Calculated properties

HSE run on LaRu2Ge2 (space group #139) (remark: doubtful: it includes the strain energy of another functional's geometry) finished: formation energy per atom = -0.83 eV per atom
HSE12s+SOC run on ordered CdSe0.4Te0.6 (space group #160) finished: calculated direct gap Eg,dir = 0.808 eV
HSE06+D3 run on Mg2CaI6 (space group #12) finished: calculated band gap = 4.55 eV
PET-OMAD-S (machine-learned potential) run on BaPdZn2 (space group R3m) finished: lowest optical phonon frequency at Γ (imaginary shown as negative) = 53.44 1/cm
r2SCAN+SOC run on IrPtSn4 (space group #123), +0.8% isotropic strain within the (001) plane finished: energy relative to the unstrained structure = 0.971 meV atom⁻¹, mean in-plane normal stress in the tension-positive convention = 1.096 GPa
LDA run on NiAs-type SnCu (space group #194), +2.4% isotropic strain within the (10-10) plane finished: density of states N(E) averaged over approximately EF ± 0.2 eV = 0.340 states/eV per atom, average Fermi velocity = 11.39 10⁵ m/s
PBEsol+DMFT run on CaNb2O5 (space group #59) finished: maximum dynamically screened moment of a d shell in the paramagnetic state = 0.104 μB, max. d-shell μ_inst = 1.461 μB
LDA run on BaAg2SiSe2Te2 (space group C2) finished: mean atomic volume = 26.7 Å³/atom
PBEsol0 run on ordered Sn0.25Si0.75O2 (space group #65) finished: calculated direct gap Eg,dir = 6.216 eV
SevenNet-l3i5 (machine-learned potential) run on CoAl2Si (space group P63/mmc) (remark: without LO-TO splitting) finished: highest-frequency Γ mode without LO–TO splitting = 386 1/cm
GGA-PBEsol run on Rh2In2Sn (space group P-3m1) (remark: without LO-TO splitting) finished: highest-frequency Γ mode without LO–TO splitting = 200 1/cm
PET-MAD-S 1.6+D3(BJ) (machine-learned potential) run on NaRa2O6Br (space group #225), -1% isotropic strain within the (001) plane (remark: without LO-TO splitting) finished: highest-frequency Γ mode without LO–TO splitting = 686 1/cm
r²SCAN run on W2TiMoSe8 (space group #25) finished: density of states N(E) averaged over approximately EF ± 0.4 eV = 0.292 states/eV per atom
HSE12 run on RbMgSb (space group P4/nmm) finished: calculated band gap = 1.83 eV
r2SCANh+SOC run on ordered RbAuSe0.5Te0.25S0.25 (space group #44) finished: calculated band gap = 2.56 eV
SevenNet-l3i5 (machine-learned potential) run on SrPdMg (space group #187) (remark: without LO-TO splitting) finished: highest-frequency Γ mode without LO–TO splitting = 212 1/cm
PET-MAD-S 1.6 (machine-learned potential) run on BaSrAuBi (space group #216) (remark: without LO-TO splitting) finished: highest-frequency Γ mode without LO–TO splitting = 99 1/cm
rev-vdW-DF2 run on K3ScBr6 (space group #12) (remark: doubtful) finished: electron effective mass m* = 2.93 mₑ
r²SCAN run on V6AgNi (space group #200) finished: formation energy per atom = 0.09 eV per atom
HSE run on Ca3SnS4 (space group #123), at a pressure of 6 GPa finished: calculated band gap = 0.41 eV
HSE run on Mo3W (space group Pm-3n) finished: mean atomic volume = 15.8 Å³/atom
BEEF-vdW run on Li2ReBr6 (space group R-3) (remark: not the ground state; doubtful) finished: electron effective mass m* = 2.09 mₑ
LDA run on TaMo4 (space group I4/m), +3.6% biaxial strain in the (001) plane, other dimensions held finished: density of states N(E) averaged over approximately EF ± 0.2 eV = 0.533 states/eV per atom
GGA-PBEsol run on CaMgPH (space group #166) finished: lowest optical phonon frequency at Γ (imaginary shown as negative) = 126.8 1/cm
r2SCAN-L run on V5Pt3 (space group #115) finished: density of states N(E) averaged over approximately EF ± 0.2 eV = 1.445 states/eV per atom
r²SCAN run on Ga4PNSb2 (space group #38) finished: lowest optical phonon frequency at Γ (imaginary shown as negative) = 48.21 1/cm
r²SCAN run on ordered NaLaSe1.5S0.5 (space group #8) finished: calculated band gap = 2.61 eV
r²SCAN run on In3GaSbAs3 (space group Amm2) finished: density ρ = 5.524 g cm⁻³, average nearest-neighbor distance = 2.577 Å, lattice constant a = 4.326 Å, lattice parameter b = 8.631 Å, c lattice constant = 12.25 Å, ⟨d⟩ from the Sb site to its 4 NNs = 2.725 Å
MACE-MPA-0 (machine-learned potential) run on K2RbNbO4 (space group #82) finished: lowest optical phonon frequency at Γ (imaginary shown as negative) = 65.92 1/cm
AFQMC run on Ca2H3Br (space group #164) finished: cohesive energy of the solid = 3.069 eV per atom
r2SCAN+D4 run on ordered Mg0.25Zn0.25Cd0.5S0.75Se0.25 (space group #8) (remark: doubtful: it includes the strain energy of another functional's geometry) finished: enthalpy of mixing ΔH_mix from the Cm end members MgCd3S3Se and MgZn3S3Se = -0.157 meV atom⁻¹
HSE run on Ti7In (space group Fm-3m) finished: calculated band gap = 0.00 eV